DFT results

According to r2SCAN meta-GGA, a Zn atom (bonded to 4 O; 2.61 Å from the defect) at interstitial H (charge -1; as a hydroxyl; nearest metals Zn at 2.6 Å, Zn at 2.6 Å, In at 2.7 Å, Ga at 2.8 Å and Ga at 3.1 Å) in InGaZnO4 in a low-density amorphous state at 4.75 g/cm³ (remark: not checked against measurements; a learned potential made the glass; metals trap two of the electrons, and in HSE06 such forms are almost never as stable as charge +1; without the cell's charged background, about 0.2 eV higher per unit of positive charge; with the core hole its sign may differ) has an initial-state Zn 1s binding-energy shift (relative to its element's mean in the defect-free film) of -0.16 eV and an initial-state Zn 1s binding-energy shift (relative to the same atom without the defect) of -0.27 eV. According to transition-state theory on r²SCAN+rVV10, the reaction [C2H5O]* + HfCp(NMe2)3 → NMe2* + [C2H5O]Hf(C5H5)(NMe2)2 (HfCp(NMe2)3 = (cyclopentadienyl)tris(dimethylamido)hafnium) at a full inhibitor layer of ethanol (bound by EtOH → C2H5O* + ½ H2; 4.7 per nm²) on bare Cu(111) (1.48 nm² cell, gas at 10 Pa) (remark: not checked against measurements; an unconfirmed saddle; the separated products may be too high; with estimated vibrations) has a log10 of the net rate per site in s⁻¹, ignoring competing reactions (150 °C) of -11.1, a log10 of the net rate per site in s⁻¹, ignoring competing reactions (250 °C) of -9.5 and a log10 of the net rate per site in s⁻¹, ignoring competing reactions (350 °C) of -8.3.